Al6Cu2Co (I4/mmm), P = 3 GPa; PW91; density of states within about 0.2 eV of the Fermi level: 0.417 states/eV per atom
MgHgCl4 (P-4m2); PBE+D3(BJ); density: 3.760 g/cm³; mean distance to the nearest neighbour: 2.447 Å; lattice constant a: 4.019 Å; lattice constant c: 10.03 Å; mean distance from the Mg site to its 4 nearest neighbours: 2.365 Å